According to HSE06, Be on Al's site next to Zr on Al's site in wurtzite AlN (space group P63mc) (charge +1, spin 1/2, about C1 symmetry, nucleus: N with 4 Al at 1.89 to 1.90 Å, 2.87 Å from the atom with the most spin) has a smallest-magnitude principal value of the ¹⁴N hyperfine tensor of 1.18 MHz, a ¹⁴N A-tensor eigenvalue of intermediate magnitude of 1.22 MHz, an A(¹⁴N) principal value (largest in magnitude) of 9.05 MHz and a core spin-polarisation contribution to the ¹⁴N Fermi contact term of -2.45 MHz.